Simulation summary

Crystal; Symmetry; Case; Functional; Remark; Electron affinity [eV]
CsAgSnCl6(11-20) surface; P312, No. 149; thickness t = 10.2 Å; HSEsol; -; 4.64
CsIrS2(11-20) surface; P6_3/mmc, No. 194; thickness t = 9.4 Å; DFT-r2SCAN; -; 2.26
LiBaGaP2; C2/m; (110) surface, 7.6 Å film; DFT (LDA); -; 3.35
Ca2MnI6; R-3; sheet, 1 layer; HISS; -; 2.57
ZrS2Br2; -; Cl substitutional on Br (Cl_Br) in a sheet, dopant: Cl, 6.25%; DFT-HSE06; doubtful: the result may have an error that comes from the set-up or the analysis; 4.31
MgHgSe2(110) surface; I-42d, No. 122; thickness t = 10.6 Å; LAK; -; 4.14
W3MoS4Te4; Cm; sheet, 2 layers; DFT-HSE06; -; 3.64
CdZn2S2Te(11-20) surface; P3m1, No. 156; thickness t = 10.2 Å; WC; -; 3.77
CsLiCdO2; P-1; (010) surface, 5.6 Å film; HSEsol; -; 1.75
SrGeN2(001) surface; P2_1/c, No. 14; thickness t = 7.9 Å; HSE12s+SOC; -; 1.47
SrGaAlS4(101) surface; P4/nbm, No. 125; thickness t = 9.2 Å; DFT-HSE06; -; 3.13
α-OsP4(010) surface; -; thickness t = 4.7 Å; DFT-r2SCAN; -; 5.07
GeGaSbSe; P3m1, No. 156; two-dimensional structure, 1 monolayer; HSE06+D3; -; 3.88
SrTlO2Br(010) surface; P2_1/m, No. 11; thickness t = 4.4 Å; DFT-r2SCAN; -; 3.11
InGaNAs(110) surface; Pmc2_1, No. 26; thickness t = 16.4 Å; DFT-PBEsol; -; 4.77
KTlO(010) surface; C2/m, No. 12; thickness t = 5.4 Å; DFT-HSE06; -; 2.05
Ga6PAs5; C2; (100) surface, 6.0 Å film; DFT-r2SCAN; -; 4.78
Cd4HgS4Te(100) surface; Imm2, No. 44; thickness t = 6.4 Å; DFT-HSE06; -; 3.95
SiSn(001) surface; Fmmm, No. 69; H-capped slab of thickness 16.4 Å; DFT-r2SCAN; -; 4.06
BeP2(001) surface; P2_1/c, No. 14; thickness t = 10.3 Å; TASK; -; 4.79
NaRhS2; P-3m1; (11-20) surface, 9.0 Å film; mTASK; -; 3.62
RbZnP; P-6m2; (11-20) surface, 6.1 Å film; DFT-r2SCAN; -; 2.26
Hf2ZrTiSe8; C2/m, No. 12; two-dimensional structure, 1 monolayer; HLE17; -; 6.58
LaO2(010) surface; Amm2, No. 38; thickness t = 3.7 Å; DFT-r2SCAN; -; 0.88
In2Te3(10-11) surface; R-3c, No. 167; thickness t = 12.2 Å; rMS-RPBEl; -; 4.49
Hf2ZrS3Se3; P31m; sheet, 1 layer; DFT-r2SCAN; doubtful; 5.05
BaCaGe(100) surface; Pnma, No. 62; thickness t = 4.2 Å; DFT-r2SCAN; -; 1.91
Sn2S2SeTe; Pm, No. 6; two-dimensional structure, 1 monolayer; r2SCAN+D3(BJ); doubtful; 5.68
Pt4S2Se3Te3; Cm, No. 8; two-dimensional structure, 1 monolayer; rVV10; doubtful; 4.33
Pb4SnSe4Te; Cm; (010) surface, 4.3 Å film; DFT-r2SCAN; -; 3.21
BiSe2; C2/m, No. 12; two-dimensional structure, 3 layers thick; HSE06+D3; -; 3.80
Ge3Si; I-42d; (110) surface, 15.9 Å film, hydrogen-capped; DFT-HSE06; -; 3.23